Computed values

K (single atom) / free-standing pristine 1L InSe, in its adsorbed configuration / r2SCAN+rVV10 (remark: the spin state depends on the k-mesh) / Hirshfeld moment of K 0.01 μB / net spin moment 1 μB
self-adatom on Ru(0001) precovered with 9.8 O atoms nm⁻², surface cell area 1.02 nm² / RPBE//rev-vdW-DF2 (remark: the same calculation in rev-vdW-DF2 missed its lab check on clean surfaces; the layer rearranges into a higher form than its reference, and a lower one may exist) / formation energy (against Ru(s)) 2.02 eV / change in adsorption energy from the clean surface (positive if weaker) 0.79 eV
bare bixbyite Y2O3(111), reaction YCl3* + PMe3(g) → YCl3(PMe3)* at a top Y atom (originally bonded to 5 O), 1.94 nm² cell / ωB97M-V//r2SCAN+rVV10 (remark: not checked against measurements; a state may be metastable) / reaction energy of the ligand's uptake -1.02 eV
wurtzite-type AlN with scandium substituted on 41.7% of the cation sites, (0001) film, +1% biaxial strain, one Al<sub>28</sub>Sc<sub>20</sub>N<sub>48</sub> SQS, single-domain / DFT-PBEsol (remark: not checked against measurements; functionals disagree widely) / piezoelectric constant e33 3.80 C/m²